First-principles data

1. hexagonal CdSe, +1% biaxial strain parallel to (101̄0): mBEEF energy relative to the unstrained structure 0.890 meV per atom, average in-plane stress (tensile positive) 0.710 GPa
2. TaZr4Zn3 in P4/mmm: DFT-PBEsol (remark: without LO-TO splitting) highest-frequency Γ mode without LO–TO splitting 194 cm-1